Compound	Space group	Theory	Theoretical band gap [eV]
AlGa2P3	#44	HSE	2.4